Calculations on a (10-10) film of La2Pd6Al (about 10 Å thick (on the ordered crystal's own axes)) with DFT (PBEsol) yield a near-Fermi-level density of states (DOS, window half-width ≈ 0.2 eV) of 0.435 states/eV per atom. Calculations on Mn2ZrP2 (100) in #139 (thickness t = 5.7 Å) with DFT (PBEsol) yield a magnetization M of 0.50 Bohr magnetons per atom. Calculations on the point defect Ga_Zn in Zn2CuPd9 in #123 (1/8 substitution) with hybrid DFT (HSE06) yield a near-Fermi-level density of states (DOS, window half-width ≈ 0.4 eV) of 0.627 states/eV per atom. Calculations on Cu2NiRh in #166 with PBEsol+DMFT yield a maximum dynamically screened moment of a d shell in the paramagnetic state of 0.321 μ_B, a max. instantaneous d moment of 1.247 μ_B and a quasi-particle mass in units of the bare band mass of 1.628. With DFT (PBEsol), we obtain for the point defect Zr_Ti (site 2 of 3) in Ti3Pb2SrO9 in #6 (1/6 substitution) (remark: doubtful: the cell isn't fully relaxed) a substitution energy E_sub of -0.60 eV. With DFT (r2SCAN), we obtain for a vanadium dopant on a Ga site in Ga2Te5 (digallium pentatelluride) in #87 (1/8 substitution) a net spin magnetisation per cell of 2 μ_B and a maximum atom-resolved spin moment of 2.086 μ_B. Calculations on the point defect Ni_Cu in W2CuYO8 in #13 (1/4 substitution) with hybrid DFT (HSE06) yield a computed max. energy gap near EF of 0.943 eV, a computed HOMO-LUMO energy gap ΔEHL of 0.856 eV, a net spin magnetisation per cell of 1 μ_B and a maximum atom-resolved spin moment of 1.027 μ_B. Calculations on Pt substituting for Ni in YbNi2Si2 in I4/mmm (1 in 10) with DFT (r2SCAN) yield a unit-cell parameter a of 3.938 Å, a unit-cell parameter c of 9.603 Å, an average nearest-neighbor distance at the 4-coordinate dopant site of 2.399 Å and a per-atom volume change ΔV/V0 of 1.624 %.